Simulation summary

Task: estimate the PBEsol result for wurtzite Al0.75Sc0.25N with Mg on 2.08% of the cation sites and Si on 2.08% of the cation sites (stress-free, one quasi-random Al34Sc12SiMgN48 cell) (remark: the same calculation in r2SCAN+rVV10 missed its lab check).
Answer: thickness-mode electromechanical coupling coefficient kt² 16.9 %

Q: What does LDA give for wurtzite ZnO alloyed with Be at 25% of the cation sites (film orientation (0001), -1% biaxial strain, Zn$_{36}$Be$_{12}$O$_{48}$ simulation cell, one quasi-random structure) (remark: not checked against measurements)?
A: The thickness-mode electromechanical coupling coefficient kt² is 4.0 %.

Task: estimate the r2SCAN result for wurtzite AlN with Zn on 8.33% of the cation sites and Si on 8.33% of the cation sites ((0001) film at 0% biaxial strain, one quasi-random Al40Zn4Si4N48 cell) (remark: the same calculation in r2SCAN+rVV10 missed its lab check).
Answer: thickness-mode electromechanical coupling coefficient kt² 5.3 %

Q: What does r2SCAN+rVV10 give for O-doped wurtzite Al$_{0.67}$Sc$_{0.33}$N with O on 6.25% of anion sites and charge-compensating vacancies on 2.08% of cation sites (zero pressure, one Al$_{31}$Sc$_{16}$N$_{45}$O$_{3}$ SQS) (remark: this method missed its lab check)?
A: The thickness-mode electromechanical coupling coefficient kt² is 19.8 %.

Task: estimate the PBEsol result for wurtzite AlN with Be on 6.25% of the cation sites and compensating vacancies on 2.08% of the N sites (zero pressure, one Al$_{45}$Be$_{3}$N$_{47}$ SQS) (remark: the same calculation in r2SCAN+rVV10 missed its lab check).
Answer: thickness-mode electromechanical coupling coefficient kt² 8.2 %

Q: What does r2SCAN+rVV10 give for wurtzite GaN doped with Zr (12.5% of cation sites), charge-compensated by cation vacancies (4.17% of cation sites) (zero pressure, one Ga$_{40}$Zr$_{6}$N$_{48}$ SQS) (remark: not checked against measurements)?
A: The thickness-mode electromechanical coupling coefficient kt² is 6.2 %.

Q: What does r2SCAN give for wurtzite Al$_{0.67}$Sc$_{0.33}$N alloyed with Y at 8.33% of the cation sites (film orientation (0001), +2% biaxial strain, Al$_{28}$Sc$_{16}$Y$_{4}$N$_{48}$ simulation cell, one quasi-random structure) (remark: the same calculation in r2SCAN+rVV10 missed its lab check)?
A: The thickness-mode electromechanical coupling coefficient kt² is 31.5 %.

Q: What does r2SCAN+rVV10 give for wurtzite Al0.67Sc0.33N with Zn on 6.25% of the cation sites and compensating vacancies on 2.08% of the N sites (stress-free, one quasi-random Al29Sc16Zn3N47 cell) (remark: this method missed its lab check)?
A: The thickness-mode electromechanical coupling coefficient kt² is 21.5 %.

Q: What does LDA give for Ca/Hf co-substituted wurtzite GaN with cation-site fractions of 8.33% Ca and 8.33% Hf (film orientation (0001), -2% biaxial strain, Ga$_{40}$Ca$_{4}$Hf$_{4}$N$_{48}$ simulation cell, one quasi-random structure) (remark: not checked against measurements)?
A: The thickness-mode electromechanical coupling coefficient kt² is 1.6 %.

Task: estimate the r2SCAN+rVV10 result for wurtzite ZnO alloyed with Mg at 16.7% of the cation sites (film orientation (0001), -3% biaxial strain, Zn$_{40}$Mg$_{8}$O$_{48}$ simulation cell, one quasi-random structure) (remark: not checked against measurements).
Answer: thickness-mode electromechanical coupling coefficient kt² 4.8 %

Task: estimate the LDA result for wurtzite AlN with La on 8.33% of the cation sites ((0001) film at +3% biaxial strain, one quasi-random Al44La4N48 cell) (remark: the same calculation in r2SCAN+rVV10 missed its lab check).
Answer: thickness-mode electromechanical coupling coefficient kt² 17.0 %

Q: What does PBEsol give for Zn/Hf co-substituted wurtzite GaN with cation-site fractions of 12.5% Zn and 12.5% Hf (zero pressure, one Ga$_{36}$Zn$_{6}$Hf$_{6}$N$_{48}$ SQS) (remark: not checked against measurements)?
A: The thickness-mode electromechanical coupling coefficient kt² is 5.7 %.

Task: estimate the r2SCAN result for wurtzite ZnO with Hf on 4.17% of the cation sites and compensating vacancies on 4.17% of the cation sites (stress-free, one quasi-random Zn44Hf2O48 cell) (remark: not checked against measurements).
Answer: thickness-mode electromechanical coupling coefficient kt² 5.9 %

Task: estimate the PBEsol result for wurtzite AlN with Gd on 33.3% of the cation sites ((0001) film at -2% biaxial strain, one quasi-random Al32Gd16N48 cell) (remark: the same calculation in r2SCAN+rVV10 missed its lab check).
Answer: thickness-mode electromechanical coupling coefficient kt² 6.1 %

Q: What does HSE06 give for Li/Nb co-substituted wurtzite GaN with cation-site fractions of 12.5% Li and 12.5% Nb (zero pressure, one Ga$_{36}$Li$_{6}$Nb$_{6}$N$_{48}$ SQS) (remark: not checked against measurements; functionals disagree widely)?
A: The thickness-mode electromechanical coupling coefficient kt² is 0.6 %.

Q: What does LDA give for wurtzite Al$_{0.83}$Sc$_{0.17}$N alloyed with In at 2.08% of the cation sites (zero pressure, one Al$_{39}$Sc$_{8}$InN$_{48}$ SQS) (remark: the same calculation in r2SCAN+rVV10 missed its lab check)?
A: The thickness-mode electromechanical coupling coefficient kt² is 13.4 %.

Task: estimate the LDA result for wurtzite AlN with Sc on 41.7% of the cation sites ((0001) film at -2% biaxial strain, one quasi-random Al28Sc20N48 cell) (remark: the same calculation in r2SCAN+rVV10 missed its lab check).
Answer: thickness-mode electromechanical coupling coefficient kt² 20.5 %

Task: estimate the LDA result for wurtzite Ga$_{0.75}$Sc$_{0.25}$N alloyed with In at 2.08% of the cation sites (zero pressure, one Ga$_{35}$Sc$_{12}$InN$_{48}$ SQS) (remark: not checked against measurements).
Answer: thickness-mode electromechanical coupling coefficient kt² 7.4 %

Task: estimate the LDA result for wurtzite Al$_{0.75}$Sc$_{0.25}$N doped with Si (18.8% of cation sites), charge-compensated by cation vacancies (6.25% of cation sites) (zero pressure, one Al$_{24}$Sc$_{12}$Si$_{9}$N$_{48}$ SQS) (remark: the same calculation in r2SCAN+rVV10 missed its lab check).
Answer: thickness-mode electromechanical coupling coefficient kt² 25.0 %

Task: estimate the r2SCAN+rVV10 result for wurtzite AlN with Li on 8.33% of the cation sites and Si on 16.7% of the cation sites (stress-free, one quasi-random Al36Si8Li4N48 cell) (remark: this method missed its lab check).
Answer: thickness-mode electromechanical coupling coefficient kt² 6.0 %

Task: estimate the PBEsol result for wurtzite-phase GaN ((0001) film, biaxial in-plane strain of -3%) (remark: not checked against measurements).
Answer: thickness-mode electromechanical coupling coefficient kt² 0.5 %

Q: What does r2SCAN+rVV10 give for wurtzite AlN alloyed with La at 33.3% of the cation sites (film orientation (0001), +3% biaxial strain, Al$_{32}$La$_{16}$N$_{48}$ simulation cell, one quasi-random structure) (remark: this method missed its lab check)?
A: The thickness-mode electromechanical coupling coefficient kt² is 5.1 %.

Q: What does PBEsol give for Zn/Ti co-substituted wurtzite AlN with cation-site fractions of 16.7% Zn and 16.7% Ti (film orientation (0001), -3% biaxial strain, Al$_{32}$Zn$_{8}$Ti$_{8}$N$_{48}$ simulation cell, one quasi-random structure) (remark: the same calculation in r2SCAN+rVV10 missed its lab check)?
A: The thickness-mode electromechanical coupling coefficient kt² is 2.2 %.

Task: estimate the PBEsol result for wurtzite AlN:Mg,Hf (12.5 cation% Mg, 12.5 cation% Hf, substituted only in every second basal plane) (relaxed lattice, Al$_{36}$Mg$_{6}$Hf$_{6}$N$_{48}$ simulation cell) (remark: the same calculation in r2SCAN+rVV10 missed its lab check).
Answer: thickness-mode electromechanical coupling coefficient kt² 11.4 %